Formula  System  Theory  Remark  Mean nearest-neighbor distance of Mn [Å]  Displacement of Mn from the lattice site [Å]  Magnetic moment per dopant [μB]  Mean nearest-neighbor distance of the replaced atom in the undoped host [Å]  Computed change in the band gap from the dopants' lattice strain alone [eV]
Si (Fd-3m) with Mn on 1.56% of the Si sites (7.7×10²⁰ cm⁻³)  periodic array of neutral dopants, at the undoped r2SCAN lattice, site symmetry -43m  r2SCAN meta-GGA  not checked against measurements  2.415  0.00  3  2.357  0.004